{"compound": "BiSnIrO6", "space_group": "P-31c", "method": "DFT-r2SCAN", "theoretical band gap [eV]": 0.00}
{"compound": "Fe4Co5", "space_group": "I4/mmm", "method": "DFT-r2SCAN", "elastic tensor component C11 [GPa]": 295, "elastic tensor component C12 [GPa]": 147, "elastic tensor component C13 [GPa]": 146, "elastic tensor component C33 [GPa]": 299, "elastic tensor component C44 [GPa]": 146, "elastic tensor component C66 [GPa]": 143}
{"compound": "AgMgHg2F8", "space_group": "P-1", "method": "DFT-r2SCAN", "magnitude of the Ag spin magnetic moment with spin-orbit coupling [μB]": 0.56}
{"compound": "In2(SO4)3·5H2O", "space_group": "P-1", "method": "r2SCAN+rVV10", "shear modulus [GPa]": 17.9, "E-modulus [GPa]": 45.4, "Poisson ratio": 0.27, "crystal density [g/cc]": 3.00, "bulk modulus (K) [GPa]": 32.6, "AU": 0.48}
{"compound": "C4H14N2O10Te2V2", "space_group": "P-1", "method": "r2SCAN+U+rVV10", "energy separation between the two highest valence bands [eV]": 0.19}
{"compound": "C16H14IN3O2", "space_group": "P1", "method": "r2SCAN+rVV10", "C–H nearest-neighbor distance [Å]": 1.07, "closest N–N contact distance [Å]": 1.29, "C–N nearest-neighbor distance [Å]": 1.35, "C–O nearest-neighbor distance [Å]": 1.35, "closest C–C contact distance [Å]": 1.38, "C–I nearest-neighbor distance [Å]": 2.10}
{"compound": "Ba2NiRhZn6", "space_group": "R-3m", "method": "DFT-r2SCAN", "real part ε1 of the complex permittivity for 633 nm light": 3.7, "dielectric loss factor ε″ at 633 nm wavelength": 17}
{"compound": "Sr4RhCu3", "space_group": "Pmm2", "method": "DFT-r2SCAN", "hyperbolic bandwidth [eV]": 0.00, "mean ε2 over 800–2500 nm (interband only, no Drude term)": 24}
{"compound": "C16H10ClNO2", "space_group": "P-1", "method": "r2SCAN+rVV10", "volume per atom [Å³/atom]": 10.3}
{"compound": "Nb2Si", "space_group": "Pnma", "method": "DFT-r2SCAN", "electronic density of states at the Fermi level N(EF) [per eV per atom]": 0.35}
{"compound": "ordered TlBr0.2Cl0.8", "space_group": "R-3m", "method": "r2SCAN+rVV10", "energy separation between the two highest valence bands [eV]": 0.38}
{"compound": "Ti4V2In3N3", "space_group": "C2/c", "method": "DFT-r2SCAN", "net magnetization [μB per atom]": 0.00}
{"compound": "Sc2TiRu5Si2", "space_group": "P4/mbm", "method": "DFT-r2SCAN", "volume-normalized absorption cross section of a small nanosphere in water (400–700 nm) [μm²/μm³]": 8.9, "volume-normalized absorption cross section of a small nanosphere in water (700–1350 nm) [μm²/μm³]": 4.7}
{"compound": "Na3MoH8", "space_group": "I-42m", "method": "DFT-r2SCAN", "Mo–H nearest-neighbor distance [Å]": 1.74, "Na–H nearest-neighbor distance [Å]": 2.25}
{"compound": "Zr5Sn3Se", "space_group": "P63/mcm", "method": "DFT-r2SCAN", "volume per atom [Å³/atom]": 21.6}
{"compound": "Sc6GeSi2Se3", "space_group": "C2/m", "method": "DFT-r2SCAN", "bulk resistivity times mean free path along the axis where the product is largest [×10⁻¹⁶ Ω m²]": 53.0}